NbIr$_{3}$(111)/MgPSe$_{3}$(0001) junction / r2SCAN+rVV10 / minimum atom–atom distance between film and substrate: 2.21 Å / dipole potential step across the interface: 0.202 eV
Nb(110)/BaMg$_{2}$P$_{2}$(10$\bar{1}$1) junction / r2SCAN+rVV10 (remark: this method failed a lab check: work of separation) / ideal work of separation: 1.42 J/m²
Ca$_{3}$GeO(001)/Na$_{2}$S(110) stack / r2SCAN+rVV10 with HSE06 band edges / band offset VBM(film) − VBM(substrate): 3.77 eV / band offset CBM(film) − CBM(substrate): 0.797 eV
RuS$_{2}$(100)/Cu$_{2}$ZnSnS$_{4}$(100) stack / r2SCAN+rVV10 with HSE06 band edges / band offset VBM(film) − VBM(substrate): -0.564 eV / band offset CBM(film) − CBM(substrate): -0.145 eV
AlB2-type YSi$_{2}$(11$\bar{2}$0)/Ge$_{4}$As$_{2}$Te$_{7}$(0001) contact / r2SCAN+rVV10 with HSE06 band edges (remark: this method failed a lab check: a barrier's change between two metals on one substrate) / barrier height Φ$_{Bp}$: 0.260 eV
ZrPtGe(001)/HfN(100) junction / r2SCAN+rVV10 / ideal work of separation: 2.73 J/m² / minimum atom–atom distance between film and substrate: 2.14 Å / ΔΦ (film relative to the substrate): 2.57 eV
Bi$_{2}$MoO$_{6}$(100)/trigonal Si$_{3}$N$_{4}$(10$\bar{1}$0) junction / r2SCAN+rVV10 / ideal work of separation: 2.72 J/m² / minimum atom–atom distance between film and substrate: 1.62 Å / dipole potential step across the interface: -1.50 eV
NbGa$_{3}$(101)/hexagonal C(0001) junction / r2SCAN+rVV10 / ideal work of separation: 0.369 J/m² / minimum atom–atom distance between film and substrate: 3.23 Å / ΔΦ (film relative to the substrate): -0.0530 eV